DFT results

monoclinic In₃Ga₂AlSb₆ (indium gallium aluminum antimonide) in Pm / LDA / mixing energy relative to In₅AlSb₆ and Ga₅AlSb₆ in the Pm structure: 7.132 meV per atom
hexagonal Th-Ga compound ThGa₂ in P6/mmm, Ta_Th, 1 of 8 replaced / r2SCAN (remark: doubtful) / N(E) within ~0.4 eV of EF: 0.362 states/eV per atom
ilmenite magnesium metastannate, (0001) face, slab thickness = 18.6 Å / HSE06@PBE / calculated minimum direct band gap: 4.825 eV
TiNbAlC in P-6m2, Sn substituting for Al (next to 6 Al and 6 Nb), 1 in 8 / PET-OMAD-S (machine-learned potential) / ΔE_sub: 0.15 eV
monoclinic Ga₅N₂Sb₂As in C2 / MACE-MPA-0 (machine-learned potential) / ΔHf: -0.09 eV atom⁻¹
orthorhombic VWN₂ (vanadium tungsten nitride) in Imm2, (100) face, slab thickness = 8.4 Å / BLYP / N(E) within ~0.2 eV of EF: 0.434 states/eV per atom
Hf2GeSi3 in C2, (100) surface, 4.4 Å film / PBEsol / E_vac − EF: 4.18 eV
RhPt in P4/mmm, (101) surface, 15.8 Å film / r2SCAN+SOC / E_vac − EF: 5.43 eV